[band alignment in G0W0 (on r2SCAN's bands)] Ta₂O₅ (C2, No. 5), (100) facet (remark: the crystal distorts in a learned potential): ionisation energy by G0W0 = 10.74 eV, electron affinity by G0W0 at the most stable face = 6.83 eV; vs experimental value: Ta2O5 (phase not stated): electron affinity 3.3 eV
[band alignment in G0W0 (on r2SCAN's bands)] Zn₃TiGe₂O₉ (P3̄, No. 147), (0001) facet (remark: from the mean of two faces 0.4 eV apart): ionisation energy by G0W0 = 7.97 eV, electron affinity by G0W0 at the most stable face = 3.05 eV
[band alignment in G0W0 (on r2SCAN's bands)] cubic PbTiO3 (Pm-3m), (100) surface (remark: the crystal distorts in a learned potential): ionisation energy by G0W0 = 6.12 eV; vs experimental value: PbTiO3 (P4mm): ionisation energy 6.9 eV (valence band maximum relative to vacuum)
[band alignment in G0W0 (on r2SCAN's bands)] TiOF₂·2H₂O (P2₁, No. 4), (001) facet: ionisation energy by G0W0 = 8.11 eV, electron affinity by G0W0 at the most stable face = 2.34 eV
[band alignment in G0W0 (on r2SCAN's bands)] TlGeAsO6 (P2/m), (021) surface: ionisation energy by G0W0 = 9.39 eV, electron affinity by G0W0 at the most stable face = 6.65 eV
[band alignment in G0W0 (on r2SCAN's bands)] CaHg3Cd3O6(OH)Cl (C2/m), (001) surface (remark: the crystal distorts in a learned potential): ionisation energy by G0W0 = 9.13 eV, electron affinity by G0W0 at the most stable face = 6.54 eV
[G₀W₀@r2SCAN, with the vacuum from r2SCAN] InBrF2 (C2221), (100) surface: ionisation energy by G0W0 = 9.97 eV, electron affinity by G0W0 = 5.84 eV
[band alignment in G0W0 (on r2SCAN's bands)] InGeAsO₆ (P321, No. 150), (112̄1) facet (remark: about 0.4 eV more on a face of like energy): ionisation energy by G0W0 = 9.48 eV, electron affinity by G0W0 at the most stable face = 5.18 eV
[band alignment in G0W0 (on r2SCAN's bands)] PbCdTeO6 (P312), (0001) surface: ionisation energy by G0W0 = 8.92 eV, electron affinity by G0W0 at the most stable face = 6.48 eV
[band alignment in G0W0 (on r2SCAN's bands)] Na₂MgTi(PO₄)₂(SO₄) (Cc, No. 9), (010) facet: ionisation energy by G0W0 = 8.89 eV, electron affinity by G0W0 at the most stable face = 3.75 eV
[band alignment in G0W0 (on r2SCAN's bands)] NbReO₆ (P2₁/m, No. 11), (001) facet: ionisation energy by G0W0 = 8.36 eV, electron affinity by G0W0 at the most stable face = 6.00 eV
[band alignment in G0W0 (on r2SCAN's bands)] BiGaHf₂Ti₄O₁₆ (P1̄, No. 2), (010) facet: ionisation energy by G0W0 = 8.98 eV, electron affinity by G0W0 at the most stable face = 5.28 eV